Computed values

According to N12-SX, tetragonal HfCa₂S₂Se₂ (I4/mmm) has a calculated E_gap of 0.9 eV.